DFT results

According to LDA, CuAu-ordered InGaSb2 [P-4m2] (remark: doubtful: it includes the strain energy of another functional's geometry) has a mixing energy relative to InSb and GaSb in the F-43m structure of 15.03 meV per atom.